P-AuBr, ε_biax = -2.4% in the (001) plane / DFT-LDA (remark: doubtful) / harmonic mean of the directional hole effective masses: 0.550 m_e
Pb₈S₆SeTe (#166), [0001] axis strained uniaxially by -0.5% / DFT (PBE) (remark: doubtful) / harmonic mean of the directional hole effective masses: 0.146 m_e
CuAu-ordered Ga₂AsP, ε_biax = -3% in the (001) plane / PBE+D3(BJ) / harmonic mean of the directional hole effective masses: 0.146 m_e / strain energy: 17.25 meV/atom / mean in-plane normal stress in the tension-positive convention: -4.218 GPa
Ti2SSe3, sheet / r2SCAN meta-GGA / harmonic mean of the directional hole effective masses: 0.481 m_e
Pb₂ZrSnO₆ (#25), under uniaxial strain of +1.5% in the [100] direction, other dimensions fixed / r2SCAN meta-GGA (remark: doubtful) / harmonic mean of the directional hole effective masses: 1.703 m_e
MoTe₄Br (#2) / DFT-LDA (remark: doubtful) / harmonic mean of the directional hole effective masses: 0.752 m_e
BaFBr (P4/nmm), on the lattice of BaFCl / r2SCAN meta-GGA / harmonic mean of the directional hole effective masses: 1.050 m_e
Sc₂BN₃ (#186) / DFT (PBEsol) / harmonic mean of the directional hole effective masses: 2.562 m_e
Ga₄TeSe₂S, sheet / DFT (PBE) / harmonic mean of the directional hole effective masses: 0.223 m_e
La₂YAlO₆ (#12) / DFT-LDA / harmonic mean of the directional hole effective masses: 1.299 m_e
AuCu5I6 (P3m1) / DFT (PBE) / harmonic mean of the directional hole effective masses: 0.538 m_e
Sr₄Cl₅F₃ (#215) / DFT (PBEsol) (remark: doubtful) / harmonic mean of the directional hole effective masses: 1.190 m_e
Ta₂O₅ (#65), ε_biax = -0.8% in the (001) plane / DFT-LDA / harmonic mean of the directional hole effective masses: 2.078 m_e / strain energy: 3.789 meV/atom / mean in-plane normal stress in the tension-positive convention: -5.264 GPa
Zn₃Al₂SnO₈ (#8), fixed Cd₃Al₂SnO₈ cell / DFT (PBEsol) (remark: doubtful) / harmonic mean of the directional hole effective masses: 2.419 m_e
Na4Cl3Br (P4/mmm) / PW91 / harmonic mean of the directional hole effective masses: 0.874 m_e
Mo₂SSe₃ (#156), [0001] axis strained uniaxially by +1.2% / GFN1-xTB (tight binding) (remark: doubtful: it relaxed to a cell whose proportions differ from the given one's by over 8%) / harmonic mean of the directional hole effective masses: 1.479 m_e / strain energy: 0.621 meV/atom / axial stress under uniaxial loading (tensile positive): 0.801 GPa